| compound | space group | theory | remark | result | expt. |
|---|---|---|---|---|---|
| C₁₀H₁₀BrClN₂OS | P1̄ | r2SCAN+rVV10 | - | gap slope with pressure -117 meV/GPa; calculated gap slope with log volume 1.48 eV; calculated least direct gap slope with log volume 1.38 eV; hydrostatic bulk modulus 12.6 GPa | - |
| FeTlSe₂ | C2/m | r2SCAN+rVV10 | - | gap slope with pressure -82.8 meV/GPa; calculated gap slope with log volume 2.06 eV; calculated least direct gap slope with log volume 1.12 eV; log moment slope with log volume 0.27; hydrostatic bulk modulus 24.8 GPa | - |
| CsGdMnSe3 | Cmcm | r2SCAN+rVV10 | - | gap slope with pressure -36.0 meV/GPa; calculated gap slope with log volume 0.93 eV; calculated least direct gap slope with log volume 0.89 eV; log moment slope with log volume 0.03; hydrostatic bulk modulus 25.8 GPa | - |
| AuYBaTe₃ | P2₁/m | r2SCAN+rVV10 | - | gap slope with pressure -45.0 meV/GPa; calculated gap slope with log volume 1.66 eV; calculated least direct gap slope with log volume 0.64 eV; hydrostatic bulk modulus 36.9 GPa | - |
| GaCoMo | F4̄3m | r2SCAN meta-GGA | - | gap slope with pressure -0.6 meV/GPa; calculated gap slope with log volume 0.12 eV; calculated least direct gap slope with log volume 0.28 eV; hydrostatic bulk modulus 202 GPa | - |
| WCoZn₂O₆ | R3 | r2SCAN+U | - | gap slope with pressure -24.8 meV/GPa; calculated gap slope with log volume 4.04 eV; calculated least direct gap slope with log volume 3.90 eV; log moment slope with log volume 0.06; hydrostatic bulk modulus 162 GPa | - |
| Cr₃B₇O₁₃I boracite | - | r2SCAN+U | - | gap slope with pressure 11.5 meV/GPa; calculated gap slope with log volume -1.91 eV; calculated least direct gap slope with log volume -2.07 eV; log moment slope with log volume 0.13; hydrostatic bulk modulus 167 GPa | - |
| CsHTe | Amm2 | r2SCAN+rVV10 | - | gap slope with pressure -181 meV/GPa; calculated gap slope with log volume 2.38 eV; calculated least direct gap slope with log volume 1.32 eV; hydrostatic bulk modulus 13.1 GPa | - |
| Sr2AlGeP | P21/m | r2SCAN+rVV10 | - | gap slope with pressure -16.0 meV/GPa; calculated gap slope with log volume 0.61 eV; calculated least direct gap slope with log volume 1.75 eV; hydrostatic bulk modulus 37.9 GPa | - |
| C₄H₁₄Na₂O₉S₄ | Pc | r2SCAN+rVV10 | - | gap slope with pressure -43.5 meV/GPa; calculated gap slope with log volume 0.90 eV; calculated least direct gap slope with log volume 0.88 eV; hydrostatic bulk modulus 20.8 GPa | - |
| VBO4 | I-4 | r2SCAN meta-GGA | - | gap slope with pressure 29.7 meV/GPa; calculated gap slope with log volume -0.51 eV; calculated least direct gap slope with log volume -0.51 eV; hydrostatic bulk modulus 17.1 GPa | - |
| double perovskite YNaCs₂Cl₆ | - | r2SCAN+rVV10 | - | gap slope with pressure -7.6 meV/GPa; calculated gap slope with log volume 0.19 eV; calculated least direct gap slope with log volume 0.19 eV; hydrostatic bulk modulus 24.5 GPa | - |
| ZnCa₂AsP | Cmc2₁ | r2SCAN meta-GGA | - | gap slope with pressure -18.5 meV/GPa; calculated gap slope with log volume 1.02 eV; hydrostatic bulk modulus 55.1 GPa | - |
| BaF₄ | P2₁/m | r2SCAN meta-GGA | - | gap slope with pressure 6.6 meV/GPa; calculated gap slope with log volume -0.42 eV; hydrostatic bulk modulus 63.2 GPa | - |
| C₁₀H₆CoN₆NaO₈ | P1̄ | r2SCAN+rVV10 | - | gap slope with pressure 38.6 meV/GPa; calculated gap slope with log volume -0.85 eV; calculated least direct gap slope with log volume -0.87 eV; hydrostatic bulk modulus 22.1 GPa | - |
| AgSb₂F₁₁ | I4/mcm | r2SCAN meta-GGA | - | gap slope with pressure -172 meV/GPa; calculated gap slope with log volume 5.03 eV; calculated least direct gap slope with log volume 4.64 eV; hydrostatic bulk modulus 29.2 GPa | - |
| AuAsO₄ | C2/c | r2SCAN meta-GGA | - | gap slope with pressure 51.0 meV/GPa; calculated gap slope with log volume -1.08 eV; calculated least direct gap slope with log volume -1.37 eV; hydrostatic bulk modulus 21.1 GPa | - |
| BaMoO₆Se | P2₁/c | r2SCAN meta-GGA | - | gap slope with pressure -14.2 meV/GPa; calculated gap slope with log volume 0.80 eV; calculated least direct gap slope with log volume 0.05 eV; hydrostatic bulk modulus 56.6 GPa | - |
| BeLi₂SiO₄ | C222₁ | r2SCAN meta-GGA | - | gap slope with pressure 61.2 meV/GPa; calculated gap slope with log volume -7.01 eV; calculated least direct gap slope with log volume -7.01 eV; hydrostatic bulk modulus 115 GPa | - |
| CuSr₂Ge₂O₇ | P4̄2₁m | r2SCAN meta-GGA | - | gap slope with pressure -19.6 meV/GPa; calculated gap slope with log volume 1.65 eV; calculated least direct gap slope with log volume 1.63 eV; log moment slope with log volume 0.01; hydrostatic bulk modulus 84.1 GPa | - |
| RbSbF₆ | R3̄ | r2SCAN meta-GGA | - | gap slope with pressure 34.9 meV/GPa; calculated gap slope with log volume -0.60 eV; calculated least direct gap slope with log volume -1.34 eV; hydrostatic bulk modulus 17.3 GPa | - |
| Bi₄Cs₆O₉ | P1̄ | r2SCAN meta-GGA | - | gap slope with pressure 43.5 meV/GPa; calculated gap slope with log volume -0.90 eV; calculated least direct gap slope with log volume -0.93 eV; hydrostatic bulk modulus 20.8 GPa | - |
| TaGaO₄ | Pnc2 | r2SCAN meta-GGA | - | gap slope with pressure 22.7 meV/GPa; calculated gap slope with log volume -4.85 eV; calculated least direct gap slope with log volume -4.21 eV; hydrostatic bulk modulus 214 GPa | - |
| Ba₂SeS | Pmmn | r2SCAN+rVV10 | - | gap slope with pressure -40.8 meV/GPa; calculated gap slope with log volume 1.78 eV; calculated least direct gap slope with log volume 1.78 eV; hydrostatic bulk modulus 43.5 GPa | - |
| meyerhofferite (CaB₃O₃(OH)₅·H₂O) | - | r2SCAN+rVV10 | - | gap slope with pressure 123 meV/GPa; calculated gap slope with log volume -4.73 eV; calculated least direct gap slope with log volume -4.84 eV; hydrostatic bulk modulus 38.6 GPa | - |
| half-Heusler ErAuSn | F-43m | r2SCAN meta-GGA | 4f levels left out | gap slope with pressure 8.0 meV/GPa; calculated gap slope with log volume -0.75 eV; calculated least direct gap slope with log volume -8.32 eV; hydrostatic bulk modulus 93.8 GPa | - |
| NiCs₂F₆ | Fm3̄m | r2SCAN+U | - | gap slope with pressure -78.4 meV/GPa; calculated gap slope with log volume 1.54 eV; calculated least direct gap slope with log volume 0.34 eV; hydrostatic bulk modulus 19.6 GPa | - |
| CoLaN₃ | C2/m | r2SCAN meta-GGA | - | gap slope with pressure -6.5 meV/GPa; calculated gap slope with log volume 0.52 eV; calculated least direct gap slope with log volume 0.70 eV; hydrostatic bulk modulus 79.9 GPa | - |
| SbNS | P2₁/c | r2SCAN+rVV10 | - | gap slope with pressure -297 meV/GPa; calculated gap slope with log volume 1.91 eV; calculated least direct gap slope with log volume -0.96 eV; hydrostatic bulk modulus 6.4 GPa | - |
| CuCs₂Cl₄ | Pnma | r2SCAN+rVV10 | - | gap slope with pressure -105 meV/GPa; calculated gap slope with log volume 1.76 eV; calculated least direct gap slope with log volume 1.76 eV; log moment slope with log volume 0.04; hydrostatic bulk modulus 16.8 GPa | bulk modulus = 15 GPa |
| C₁₈H₁₀CuN₄O₄ | P1̄ | r2SCAN+rVV10 | - | gap slope with pressure 2.8 meV/GPa; calculated gap slope with log volume -0.05 eV; hydrostatic bulk modulus 18.6 GPa | - |
| Zn₂Ag₃F₇ | I4/mmm | r2SCAN meta-GGA | - | gap slope with pressure -2.0 meV/GPa; calculated gap slope with log volume 0.17 eV; calculated least direct gap slope with log volume -0.26 eV; hydrostatic bulk modulus 86.3 GPa | - |